Simulation summary

compound	symmetry	functional	small-sphere absorption in water over the 400–700 nm range [μm²/μm³]	small-sphere absorption in water over the 700–1350 nm range [μm²/μm³]
Ag-Ga compound Ag3Ga	#59	DFT (r2SCAN)	20	1.9
Y8PdGe3Te4	#166	r²SCAN+rVV10	14	6.2
NiRuSi2 (nickel ruthenium silicide)	#4	DFT (r2SCAN)	8.6	3.9
LaYS2 (lanthanum yttrium sulfide)	#166	DFT (r2SCAN)	58	5.1
V3C2 (vanadium carbide)	#11	DFT (r2SCAN)	15	4.5
Ba-Zn-In compound Ba3Zn9In2	#71	DFT (r2SCAN)	15	4.6
Ti-Ni-Ru compound Ti3NiRu2	#123	DFT (r2SCAN)	7.5	3.9
Ti4MoBi	C2/m	DFT (r2SCAN)	11	3.8